DFT results

[DFT (r2SCAN)] AlZnSbSe (space group R3m, no. 160): crystal density = 4.638 g/cm^3, average nearest-neighbor distance ⟨dNN⟩ = 2.514 Å, unit-cell parameter a = 4.224 Å, length of lattice vector c = 20.38 Å, avg. NN distance at the Sb site (4 neighbors) = 2.609 Å
[HSE06+BSE] ilmenite-type ZnTiO3 (space group R-3): binding energy of the lowest Q = 0 exciton = 0.415 eV, excitation energy of the lowest-lying bright excitonic state = 4.463 eV, n at 589 nm including e–h interaction = 2.395